rev-vdW-DF2 run on COS adsorbed on Ru(0001)-(2×2)-O with 0.25 ML O in hcp hollows, intact molecule, surface coverage 0.99 nm^-2 (remark: partly dissociated, with a bond stretched by over 18%; at best metastable, as a reacted form is lower in r2SCAN+rVV10) finished: d_min(C_ads-Ru_surf) = 2.03 Å